Simulation summary

* interstitially incorporated O close to where an amorphous HfO2 film meets a single layer of MoS2, 0.1 Å into the monolayer MoS2 from interface 1, bonded to 1 S at charge 0, bonded to 1 H + 1 Hf at charge -2: HSE06+D3(BJ) (remark: one site in one model; a metastable level; this method missed its lab check; includes rebonding) vertical level above valence band of monolayer MoS2 (charge -1 to 0) 1.60 eV, relaxation energy after the vertical transition (charge -1 to 0) 0.43 eV, mass-weighted displacement ΔQ between the charge states (0/-1) 3.6 amu^½ Å